First-principles data

Crystal	Symmetry	Functional	Remark	net magnetic moment μ [μB/atom]
MgBe<sub>2</sub>AlP<sub>3</sub>O<sub>12</sub>	C2	HSE06	-	0.0
MgYbSi	Pnma	r²SCAN	-	0.0
MoFeMn<sub>2</sub>O<sub>6</sub>	P1	r²SCAN+U	-	0.6
Pt<sub>2</sub>Li<sub>5</sub>H<sub>12</sub>	C2	r²SCAN	-	0.0
ZrHgF<sub>6</sub>	I4<sub>1</sub>22	r²SCAN	-	0.0
osmium dioxide (OsO<sub>2</sub>)	I4/m	r²SCAN	-	0.0
lithium molybdenum selenide (LiMo<sub>3</sub>Se<sub>3</sub>)	Pcca	r²SCAN	-	0.0
HgMgBaP<sub>2</sub>	P3m1	r²SCAN+rVV10	-	0.0
calcium thioaluminate (CaAl<sub>2</sub>S<sub>4</sub>)	Pc	r²SCAN+rVV10	-	0.0
C<sub>2</sub>H<sub>2</sub>NCl<sub>2</sub>	C2/m	r²SCAN+D4	-	0.0
Be<sub>2</sub>KCsO<sub>3</sub>	C2/m	r²SCAN+rVV10	-	0.0
MnCuRbF<sub>6</sub>	P-4m2	r²SCAN+U	-	0.3
SrCO3	R32	r²SCAN	-	0.0
chromium(III) oxychloride (CrOCl)	Pmmn	r²SCAN+rVV10	the magnetic order is undecided	1.0
GeSb<sub>4</sub>Te<sub>4</sub>	P-3m1	r²SCAN+rVV10	-	0.0
VFe<sub>3</sub>O<sub>6</sub>	R3	r²SCAN	-	0.3